{"compound": "Zr3Al2", "space_group": "P42/mnm, no. 136", "system": "r2SCAN-optimized geometry", "method": "r²SCAN + Boltzmann transport with a constant mean free path", "remark": "this method missed its lab check; so anisotropic that a polycrystal's value can lie far from the mean", "ordinary Hall coefficient for B ∥ a and ωcτ ≪ 1 at 295 K (RH < 0 for electrons) [×10⁻¹⁰ m³/C]": 1.29, "low-field ordinary RH (295 K, H ∥ c) [×10⁻¹⁰ m³/C]": 3.93, "ordinary Hall coefficient R0 in the weak-field limit at 295 K, averaged over directions (negative for electron-like carriers) [×10⁻¹⁰ m³/C]": 2.17}
{"compound": "LiCaSi2", "space_group": "Pnma, no. 62", "system": "geometry optimized at the r²SCAN level, axis convention b < a < c", "method": "PBEsol + Boltzmann transport with a constant mean free path", "remark": "the same calculation in r2SCAN missed its lab check; so anisotropic that a polycrystal's value can lie far from the mean", "ordinary Hall coefficient for B ∥ a and ωcτ ≪ 1 at 295 K (RH < 0 for electrons) [×10⁻¹⁰ m³/C]": 4.50, "ordinary Hall effect (OHE) coefficient in a weak b-axis magnetic field at 295 K (negative for electrons) [×10⁻¹⁰ m³/C]": 8.38, "low-field ordinary RH (295 K, H ∥ c) [×10⁻¹⁰ m³/C]": 4.96, "ordinary Hall coefficient R0 in the weak-field limit at 295 K, averaged over directions (negative for electron-like carriers) [×10⁻¹⁰ m³/C]": 5.95}